Ba3 In2 O6 in No. 139, electrons
functional: HSE06+SOC
300 K Seebeck coefficient when doped to 1e+18 carriers per cubic centimeter: -382 μV K⁻¹
300 K Seebeck coefficient when doped to 1e+19 carriers per cubic centimeter: -195 μV K⁻¹
300 K Seebeck coefficient when doped to 1e+20 carriers per cubic centimeter: -67 μV K⁻¹

MgZnO2 in Pna21, holes
functional: r²SCAN+SOC
300 K Seebeck coefficient when doped to 1e+18 carriers per cubic centimeter: 737 μV K⁻¹
300 K Seebeck coefficient when doped to 1e+19 carriers per cubic centimeter: 539 μV K⁻¹
300 K Seebeck coefficient when doped to 1e+20 carriers per cubic centimeter: 344 μV K⁻¹
300 K Seebeck coefficient when doped to 1e+21 carriers per cubic centimeter: 164 μV K⁻¹

apatite calcium fluoride phosphate, electrons
functional: r²SCAN+SOC
300 K Seebeck coefficient when doped to 1e+18 carriers per cubic centimeter: -414 μV K⁻¹
300 K Seebeck coefficient when doped to 1e+19 carriers per cubic centimeter: -222 μV K⁻¹
300 K Seebeck coefficient when doped to 1e+20 carriers per cubic centimeter: -74 μV K⁻¹

Pb2PdBr6 in P21/c, holes
functional: HSE06+SOC
300 K Seebeck coefficient when doped to 1e+18 carriers per cubic centimeter: 642 μV K⁻¹
300 K Seebeck coefficient when doped to 1e+19 carriers per cubic centimeter: 443 μV K⁻¹
300 K Seebeck coefficient when doped to 1e+20 carriers per cubic centimeter: 246 μV K⁻¹
300 K Seebeck coefficient when doped to 1e+21 carriers per cubic centimeter: 69 μV K⁻¹

B6 O18 Rh1 Sr6 Y1 in No. 148, holes
functional: HSE06+SOC
remark: The holes are so heavy that they may hop rather than move in bands, which the calculation assumes
300 K Seebeck coefficient when doped to 1e+18 carriers per cubic centimeter: 740 μV K⁻¹
300 K Seebeck coefficient when doped to 1e+19 carriers per cubic centimeter: 542 μV K⁻¹
300 K Seebeck coefficient when doped to 1e+20 carriers per cubic centimeter: 342 μV K⁻¹
300 K Seebeck coefficient when doped to 1e+21 carriers per cubic centimeter: 131 μV K⁻¹

β-zirconium molybdate, electrons
functional: r²SCAN+SOC
300 K Seebeck coefficient when doped to 1e+18 carriers per cubic centimeter: -585 μV K⁻¹
300 K Seebeck coefficient when doped to 1e+19 carriers per cubic centimeter: -388 μV K⁻¹
300 K Seebeck coefficient when doped to 1e+20 carriers per cubic centimeter: -204 μV K⁻¹
300 K Seebeck coefficient when doped to 1e+21 carriers per cubic centimeter: -75 μV K⁻¹

paraelectric lithium niobate, holes
functional: HSE06+SOC
300 K Seebeck coefficient when doped to 1e+18 carriers per cubic centimeter: 733 μV K⁻¹
300 K Seebeck coefficient when doped to 1e+19 carriers per cubic centimeter: 535 μV K⁻¹
300 K Seebeck coefficient when doped to 1e+20 carriers per cubic centimeter: 338 μV K⁻¹
300 K Seebeck coefficient when doped to 1e+21 carriers per cubic centimeter: 156 μV K⁻¹

sodium germanate in No. 36, electrons
functional: HSE06+SOC
300 K Seebeck coefficient when doped to 1e+18 carriers per cubic centimeter: -387 μV K⁻¹
300 K Seebeck coefficient when doped to 1e+19 carriers per cubic centimeter: -197 μV K⁻¹
300 K Seebeck coefficient when doped to 1e+20 carriers per cubic centimeter: -60 μV K⁻¹

AgCd2GaTe4 in I-42m, holes
functional: HSE06+SOC
300 K Seebeck coefficient when doped to 1e+18 carriers per cubic centimeter: 436 μV K⁻¹
300 K Seebeck coefficient when doped to 1e+19 carriers per cubic centimeter: 252 μV K⁻¹
300 K Seebeck coefficient when doped to 1e+20 carriers per cubic centimeter: 105 μV K⁻¹
300 K Seebeck coefficient when doped to 1e+21 carriers per cubic centimeter: 31 μV K⁻¹

Ag2 La2 O2 Se1 Te1 in No. 99, electrons
functional: r²SCAN+SOC
300 K Seebeck coefficient when doped to 1e+18 carriers per cubic centimeter: -343 μV K⁻¹
300 K Seebeck coefficient when doped to 1e+19 carriers per cubic centimeter: -161 μV K⁻¹
300 K Seebeck coefficient when doped to 1e+20 carriers per cubic centimeter: -47 μV K⁻¹

Mo1 Se4 W1 in No. 187, holes
functional: r²SCAN+SOC
remark: The undoped crystal's own electrons and holes change the coefficient by 10 μV/K or more up to 10¹⁸ per cm³ at 900 K, and the second set's often at heavier doping and lower temperature too. Those values hang on the gap, and on giving electrons and holes the same relaxation time. r2SCAN usually makes a gap too narrow. HSE06 gives these bands a gap of 1.27 eV
300 K Seebeck coefficient when doped to 1e+18 carriers per cubic centimeter: 526 μV K⁻¹
300 K Seebeck coefficient when doped to 1e+19 carriers per cubic centimeter: 330 μV K⁻¹
300 K Seebeck coefficient when doped to 1e+20 carriers per cubic centimeter: 149 μV K⁻¹
300 K Seebeck coefficient when doped to 1e+21 carriers per cubic centimeter: 28 μV K⁻¹

thortveitite-type cadmium pyrovanadate, electrons
functional: HSE06+SOC
300 K Seebeck coefficient when doped to 1e+18 carriers per cubic centimeter: -620 μV K⁻¹
300 K Seebeck coefficient when doped to 1e+19 carriers per cubic centimeter: -422 μV K⁻¹
300 K Seebeck coefficient when doped to 1e+20 carriers per cubic centimeter: -231 μV K⁻¹
300 K Seebeck coefficient when doped to 1e+21 carriers per cubic centimeter: -91 μV K⁻¹